Co2Pd (P-3m1); LDA (VWN); density of states N(E) averaged over approximately EF ± 0.2 eV 0.918 states/eV per atom; average vF 3.597 10⁵ m/s; electron spin polarization in an energy window around EF -60.98 %; largest local magnetic moment (spin contribution) 1.797 μB
LiPtAgGa (F-43m); MACE-MPA-0 (machine-learned potential); lowest zone-center optical phonon frequency (negative if imaginary) 113.8 cm-1
Na3Ag2Cl5 (C2/m); GGA-PBE; shortest bond length from Ag to its first coordination sphere 2.815 Å; longest Ag–X distance (X = first-shell neighbor) 2.816 Å
CuAu-ordered Ga2SbAs (P-4m2); PET-MAD-S 1.6 (machine-learned potential); volume 25.8 Å3/atom
Y2CoNi2P5 (Ibam); GGA-PBE; E_form -0.81 eV atom⁻¹
InGa7Se7S (P3m1); SevenNet-0+D3(BJ) (machine-learned potential); lowest zone-center optical phonon frequency (negative if imaginary) 12.16 cm-1
rock-salt LaN, +1% (001) biaxial strain; PBE+D3(BJ); strain-induced change in total energy 2.926 meV atom⁻¹; ⟨σ∥⟩ (tension positive) 2.384 GPa
CoP4 (Immm); GGA-PBE; volume 15.6 Å3/atom